First-principles data

monoclinic WO₃ with 2.8 S-for-O substitutions per nm² on its originally clean (001) facet, 1.08 nm² surface cell
functional: r2SCAN+rVV10
mean Bader charge (added S bonded to 1 W): -0.51 e
mean S-W bond length (added S bonded to 1 W): 2.120 Å

H-terminated Ge(100)-(2×1), one H per dimer atom, after substituting Br for 0.8 H per nm², 1.28 nm² surface cell
functional: r2SCAN+rVV10
mean Bader charge (added Br bonded to 1 Ge): -0.49 e
mean Br-Ge bond length (added Br bonded to 1 Ge): 2.348 Å